formula & space group & case & functional & remark & result \\
\hline
AlAs & F-43m, cubic & Mn on Al's site at the Al core of the perfect 60° dislocation, Burgers vector 1/2⟨110⟩, line along ⟨110⟩, glide plane (111), core structure: glide set, with a 5/7 ring and a single period, one defect per 16.1 Å of line & dielectric-dependent r2SCAN hybrid on r2SCAN geometries & the same calculation in r2SCAN missed its lab check in Si; includes the potential of a charged line, which depends on the cell & binding energy to the dislocation (positive if they attract, charge -1) 0.65 eV \\
SiC & F-43m, cubic & interstitial O at the C core of the Lomer edge dislocation, Burgers vector 1/2⟨110⟩, line along ⟨110⟩, glide plane (001), core structure: 5/7 ring, one defect per 12.3 Å of line & r²SCAN & this method missed its lab check in Si; the crystal between the cell's cores is strongly sheared & binding energy to the dislocation (positive if they attract, charge 0) 4.26 eV \\